Simulation summary

[DFT-LDA] cubic WZn6 in Fm-3m, #225 (remark: doubtful): density of states within about 0.4 eV of the Fermi level = 0.572 states/eV per atom
[GGA-PBEsol] BaSrAl4 in F-43m: density of states within about 0.4 eV of the Fermi level = 0.509 states/eV per atom
[GGA-PBEsol] Sc4GeTe4 in C2/m, Bi substituting for Te (4-fold site), 1 in 24: density of states within about 0.4 eV of the Fermi level = 0.242 states/eV per atom
[r2SCAN+SOC] AlB2-type B2Mo, point defect Lu_Mo, 25% Lu doping: density of states within about 0.4 eV of the Fermi level = 0.380 states/eV per atom
[r²SCAN] tetragonal Co2GaZr5 in I4/mcm, #140, point defect Al_Ga, 1 out of 4: density of states within about 0.4 eV of the Fermi level = 1.011 states/eV per atom
[GGA-PBEsol] trigonal CGeSi in P-3m1, #164, point defect V_C^{×}, cell size N_atoms = 24: density of states within about 0.4 eV of the Fermi level = 0.202 states/eV per atom
[GGA-PBEsol] Y4Co3NiSn2 in Cm: density of states within about 0.4 eV of the Fermi level = 0.851 states/eV per atom, spin polarisation near the Fermi level = -19.51 %, largest spin moment on one atom = 0.746 μB, energy of mixing from Y2Ni2Sn and Y2Co2Sn in the Cmmm structure = 7.803 meV/atom
[DFT-LDA] Au6CuInSn8 in P-3m1 (remark: doubtful): density of states within about 0.4 eV of the Fermi level = 0.352 states/eV per atom
[HSE] A15 GeNb3 in Pm-3n, #223, point defect Sn_Nb, 1 out of 24: density of states within about 0.4 eV of the Fermi level = 0.642 states/eV per atom
[BLYP] Ti4MoC4N in R-3m: density of states within about 0.4 eV of the Fermi level = 0.353 states/eV per atom
[DFT-LDA] orthorhombic CaCu2O3 in Pmmn, #59, point defect F_O (4-fold site), 1 out of 24: density of states within about 0.4 eV of the Fermi level = 0.303 states/eV per atom
[HSE] tetragonal GeNiTi in P4/nmm, #129, point defect V_Ni^{×}, cell size N_atoms = 24: density of states within about 0.4 eV of the Fermi level = 0.333 states/eV per atom